Simulation summary

r2SCAN+D4 gives the (100) facet of AgHgBr3 (silver mercury bromide) (#11) an E_surf of 0.2 J m⁻². the study of adsorption in HSE06 (starting from r2SCAN+D4's structures) gives the (0001) facet of Bi4GeSe7 (#164) an adsorption energy E_ads of CO calculated with the HSE06 hybrid functional of -0.04 eV. r2SCAN predicts that a single nickel impurity atom in Ti9C2N4 (#165) has a Ni solution enthalpy of 0.80 eV, a Ni solution enthalpy at saturation of 1.39 eV and a volume change per Ni solute atom of 9.3 Å³. HSE06+D3 predicts that ZnGeC8O8N12H20Cl4 (#2) has a calculated energy band gap of 5.2 eV.